Simulation summary

With RPBE, we obtain for the (110) surface of Pd2B (Pnnm) an adsorption energy of whole N2 in RPBE of -0.15 eV.
Calculations on the (112) tetragonal TmCuGa3 surface (I4mm) with RPBE yield an adsorption energy of whole N2 in RPBE of -0.20 eV.
Calculations on the (0001) hexagonal Hf3SnN2 surface (P6_3/mmc) with RPBE yield an adsorption energy of whole N2 in RPBE of -2.34 eV.
Calculations on the (01-15) surface of Zr2SbAs (R3m) with RPBE yield an adsorption energy of whole N2 in RPBE of -0.56 eV.